At the PET-OMat-S (machine-learned potential) level, intermetallic ZnTi2Mo [P4/mmm, tetragonal] shows an elastic constant C44 of 18.43 GPa, a Hill-averaged Poisson ratio of 0.383, a polycrystalline P-wave velocity of 4.934 km s⁻¹, an isotropic aggregate V_S of 2.147 km s⁻¹ and a Θ_D (elastic) of 287.0 K.

At the PBEsol level, Zr4SeS [P-6m2] shows an elastic constant C44 of 77.91 GPa, a direction-averaged ω_p of 2.389 eV, a ħω_p,ab of 2.480 eV, an unscreened plasma frequency along c of 2.195 eV, a ρ × λ (directional average) of 26.32 10⁻¹⁶ Ω m² and a ρ_0λ within the basal plane of 24.36 10⁻¹⁶ Ω m².

According to r²SCAN, Sn5SSe2Te2 [R3m, rhombohedral] has an elastic constant C44 of 19.16 GPa, a Hill-averaged Poisson ratio of 0.274, a polycrystalline P-wave velocity of 3.018 km s⁻¹, an isotropic aggregate V_S of 1.684 km s⁻¹ and a Θ_D (elastic) of 181.2 K.

At the r²SCAN level, B2 iron monosilicide (3 GPa) shows an elastic constant C44 of 119.5 GPa, a Hill-averaged Poisson ratio of 0.290, a polycrystalline P-wave velocity of 8.227 km s⁻¹, an isotropic aggregate V_S of 4.472 km s⁻¹ and a Θ_D (elastic) of 688.5 K. Experimentally, FeSi (ε, P213) at ambient pressure has a Debye temperature of 494 K (powder, 300 to 850 K, from temperature dependence of Mössbauer absorption area, Mössbauer f-factor).